DFT results

When the etch step CH3Cl(g) → CH3 (on 3 W) + Cl (on 3 W) (CH3Cl breaking its C-Cl bond) on adsorbate-free WC(0001) ending in a top layer of W (0.88 nm² slab cell) is calculated with r2SCAN+rVV10, the QTAIM charge of the reacting C atom in the transition state is -0.02 e and the QTAIM charge of the reacting Cl atom in the transition state is -0.50 e.